With HSE06, we obtain for a (100)-oriented surface of Tl2PtCl5Br [I4mm, No. 107] (6.9 Å thick film) an average nearest-neighbour interatomic distance of 2.553 angstrom, a height difference between the highest and lowest nuclei in the film of 6.601 angstrom and a min. internuclear distance of 2.310 angstrom. Calculations on Sr2Sn2Bi [Cmmm, No. 65] with r2SCAN+SOC yield a DOS near E_F (about ±0.2 eV) of 0.310 states/eV per atom. With r²SCAN, we obtain for Zn incorporated on the Pd sublattice (Zn_Pd) in Sc2Pd2Ag [P4/mbm, No. 127] (1/12 substitution) a substitutional energy of 1.0 eV. Calculations on Sb incorporated on the Se sublattice (Sb_Se) (site 2 of 4) in In5Ga3Se4S4 [P1, No. 1] (1/8 substitution) with rVV10 yield a length of lattice vector a of 3.961 angstrom, a b of 6.859 angstrom, a c-axis length of 16.58 angstrom, a mean dopant-site bond length (CN = 3) of 2.685 angstrom and a relative change in volume per atom of 1.262 %. Calculations on P substituting for Se in NiCo2Se4 [I41/amd] (1 in 16) with r²SCAN yield a length of lattice vector a of 6.924 angstrom, a c-axis length of 9.780 angstrom, a mean dopant-site bond length (CN = 4) of 2.235 angstrom and a relative change in volume per atom of -1.133 %. With MACE-MPA-0 (machine-learned potential), we obtain for a (101)-oriented surface of BaAl2Te4 [P4/nbm, No. 125] (13.1 Å thick film) a surface energy per unit area of 0.4 J/m^2. Calculations on Be incorporated on the Si sublattice (Be_Si) (site 3 of 3) in moissanite-6H (SiC) (1/24 substitution) with GGA-PBEsol yield a substitutional energy of 3.7 eV. Calculations on a (001)-oriented surface of RbInPo [Cmcm, No. 63] (8.3 Å thick film) with TM yield a computed lowest direct band-gap energy E_dir of 0.943 eV. With GGA-PBEsol, we obtain for N substituting for Si (site 3 of 3) in Fe4TiSi3 [P4/mmm] (1 in 12) a substitutional energy of 3.3 eV. Calculations on the (100) surface of ZrTaCoSi2 [I-4m2] (7.5 Å film) with HSE06 yield a DOS near E_F (about ±0.2 eV) of 0.240 states/eV per atom, a spin polarization near E_F of 25.21 % and a maximum local spin moment of 1.727 μB. With HSE06, we obtain for a (100)-oriented surface of BeZn2SSe2 [Imm2, No. 44] (7.6 Å thick film) a surface energy per unit area of 0.3 J/m^2. Calculations on the (110) surface of TiRu2Si [Fm-3m] (18.9 Å film) with GGA-PBEsol yield a surface energy per unit area of 2.8 J/m^2. With HSE06, we obtain for a neutral interstitial C atom (C_i) in MgLaPt [P31m, No. 157] (supercell size: 27 atoms) a DOS near E_F (about ±0.4 eV) of 0.547 states/eV per atom. Calculations on a (110)-oriented surface of RbK2P [Fm-3m, No. 225] (8.4 Å thick film) with HISS (remark: doubtful: it includes the strain energy of another functional's geometry) yield a surface energy per unit area of 0.3 J/m^2. With HSEsol, we obtain for a (110)-oriented surface of W4Mo3 [C2/m, No. 12] (8.6 Å thick film) a computed band gap of 0.0 eV. Calculations on a neutral As antisite on the Te site (As_Te) (6-fold site) in a sheet of As2Te3 (supercell size: 35 atoms) with HSE06 (remark: doubtful) yield a work function φ of 5.2 eV. With HSEsol, we obtain for a (001)-oriented surface of Pd3Cu2 [P4/mmm, No. 123] (9.0 Å thick film) (remark: doubtful) a DOS near E_F (about ±0.2 eV) of 0.365 states/eV per atom. Calculations on a neutral interstitial H atom (H_i) in ScNi6P4 [P-6m2, No. 187] (vs. pure elements, 33 atoms/cell) with r²SCAN (remark: doubtful: it includes the strain energy of another functional's geometry) yield an E_form of 1.4 eV. With AM05, we obtain for B2 IrAl [Pm-3m, No. 221] a DOS near E_F (about ±0.4 eV) of 0.362 states/eV per atom. With r²SCAN, we obtain for Na incorporated on the Ca sublattice (Na_Ca) in Ca2SiS4 [Fddd, No. 70] (1/8 substitution) a length of lattice vector a of 7.411 angstrom, a b of 12.06 angstrom, a c-axis length of 15.17 angstrom, a mean dopant-site bond length (CN = 6) of 2.924 angstrom and a relative change in volume per atom of -0.006 %. With r²SCAN, we obtain for a (001)-oriented surface of Fe2Pt2Ni5 [C2/m, No. 12] (12.5 Å thick film) a DOS near E_F (about ±0.2 eV) of 0.852 states/eV per atom, a spin polarization near E_F of -66.06 % and a maximum local spin moment of 3.288 μB. With r²SCAN, we obtain for Sc3Fe2Co7 [R-3m, No. 166] a DOS near E_F (about ±0.4 eV) of 0.801 states/eV per atom, a spin polarization near E_F of -55.54 % and a maximum local spin moment of 2.658 μB. With AM05, we obtain for N incorporated on the C sublattice (N_C) (next to 1 Si and 3 W) in NbWSi2C4 [P3m1, No. 156] (1/16 substitution) (remark: doubtful: it includes the strain energy of another functional's geometry) a substitutional energy of -1.9 eV. With GGA-PBEsol, we obtain for Li incorporated on the Ni sublattice (Li_Ni) in HfNi4Au [F-43m, No. 216] (1/16 substitution) a substitutional energy of 0.5 eV.